Computed values

Crystal & Symmetry & System & Theory & Remark & Formation energy [eV/atom] \\
\hline
SmMn$_6$Sn$_6$ & P6/mmm, no. 191 & - & PBE & - & -0.12 \\
Pb$_3$ZrTi$_2$O$_9$ & P4mm, no. 99 & - & r2SCAN & doubtful: it relaxed to a cell whose proportions differ from the given one's by over 8% & -2.59 \\
InGa2AlO6 & R3 & - & SCAN & doubtful: it includes the strain energy of another functional's geometry & -2.32 \\
AlB$_2$N$_2$P & Cm, no. 8 & - & PBE+D3 & doubtful: it includes the strain energy of another functional's geometry & -0.57 \\
ordered NbWS$_{1.5}$Se$_{2.5}$ & P3m1, no. 156 & - & r2SCAN & doubtful: it includes the strain energy of another functional's geometry & -0.85 \\
ordered W$_{0.5}$Mo$_{0.5}$NBr & P$\bar{6}$m2, no. 187 & - & LAK & doubtful: it includes the strain energy of another functional's geometry & 0.35 \\
spinel AgIn$_5$S$_8$ & - & - & PET-MAD-S 1.6 (machine-learned potential) & - & -0.75 \\
W$_2$NbCN$_2$ & Cm, no. 8 & ordered Cm structure with 44% unlike-atom pairs & PBE & - & -0.40 \\
Ru$_2$Ni$_3$Si$_{10}$ & I4/mmm, no. 139 & - & LDA & - & -0.43 \\
KEuHfNbO$_6$ & P4$_2$/mmc, no. 131 & - & SevenNet-0 (machine-learned potential) & - & -2.92 \\
ordered CdS$_{0.25}$Te$_{0.5}$Se$_{0.25}$ & Pmm2, no. 25 & - & LDA & - & -0.46 \\
IrNiSi$_2$ & Pmn2$_1$, no. 31 & - & PBEsol & doubtful: it includes the strain energy of another functional's geometry & -0.67 \\
La$_2$FeTiO$_6$ & P4/mmm, no. 123 & - & PBE & - & -2.80 \\
ordered SnHf$_{0.5}$Zr$_{0.5}$O$_3$ & R3m, no. 160 & - & PBEsol & - & -2.56 \\
TaNbSb2 & C2 & - & PBEsol & - & -0.05 \\
TiWN$_2$ & P3m1, no. 156 & - & PBEsol & - & -1.14 \\
ZrMnCu2 & P4mm & - & PBEsol & - & 0.09 \\
CaMnSb$_2$ & P4/nmm, no. 129 & - & PBE & - & -0.48 \\
ordered Na$_{0.5}$Li$_{0.5}$TaO$_3$ & R32, no. 155 & - & PBEsol & - & -2.73 \\
Ba2SrHf3O9 & P-3m1 & - & MACE-MPA-0 (machine-learned potential) & - & -3.52 \\
Y2ScAlO6 & P4/mmm & - & PBEsol & - & -3.22 \\
ScGaAl$_2$O$_6$ & P$\bar{3}$m1, no. 164 & - & MACE-MPA-0 (machine-learned potential) & - & -2.97 \\
ReSeS & P$\bar{3}$m1, no. 164 & - & r2SCAN+D3(BJ) & - & -0.26 \\
Cr2CoPb & Fm-3m & - & r2SCAN & doubtful: it includes the strain energy of another functional's geometry & 0.44 \\